{"formula": "gas-phase dissociative electron attachment e⁻ + SiCl2(NEtMe) → SiCl(NEtMe)⁻ + Cl", "xc": "B2GP-PLYP-D3(BJ)//ωB97X-D3(BJ)", "remark": "not checked against measurements", "thermochemical threshold energy at 0 K [eV]": 2.50}
{"formula": "gas-phase dissociative ionization e⁻ + Te(iPr)Cl → Te(iPr)⁺ + Cl + 2 e⁻", "xc": "B2GP-PLYP-D3(BJ)//ωB97X-D3(BJ)", "remark": "not checked against measurements", "thermochemical threshold energy at 0 K [eV]": 10.66}
{"formula": "capture of a free electron by vapor-phase InH3(CO) with dissociation to InH3⁻ + CO", "xc": "ωB97M-V//ωB97X-D3(BJ)", "remark": "not checked against measurements", "thermochemical threshold energy at 0 K [eV]": -0.29}
{"formula": "gas-phase negative ion formation via e⁻ + CrO2Cl2 → CrOCl2⁻ + O", "xc": "r²SCAN-D4//ωB97X-D3(BJ)", "remark": "not checked against measurements; the double hybrid and the other functionals disagree", "thermochemical threshold energy at 0 K [eV]": 2.08}
{"formula": "polar dissociation of an isolated GeHFCl molecule to GeHF⁺ and Cl⁻ by electron impact", "xc": "CCSD(T)//ωB97X-D3(BJ)", "remark": "not checked against measurements", "thermochemical threshold energy at 0 K [eV]": 8.79}
{"formula": "gas-phase dissociative ionization e⁻ + SnCl(NMe2) → Sn(NMe2) + Cl⁺ + 2 e⁻", "xc": "CCSD(T)//ωB97X-D3(BJ)", "remark": "not checked against measurements", "thermochemical threshold energy at 0 K [eV]": 17.01}
{"formula": "the gas-phase dissociative ionization e⁻ + SnCl2(OMe) → SnCl2⁺ + OCH3 + 2 e⁻", "xc": "r²SCAN-D4//ωB97X-D3(BJ)", "remark": "not checked against measurements", "thermochemical threshold energy at 0 K [eV]": 11.14}
{"formula": "capture of a free electron by vapor-phase Ru(CO)(N2) with dissociation to Ru(CO)⁻ + N2", "xc": "CCSD(T)//ωB97X-D3(BJ)", "remark": "not checked against measurements; spin-contaminated", "thermochemical threshold energy at 0 K [eV]": -0.53}